{"formula": "PtAs2", "sg": "C2/c", "xc": "DFT (PBE)", "lowest optical phonon at the zone centre (negative if imaginary) [cm⁻¹]": 60.31}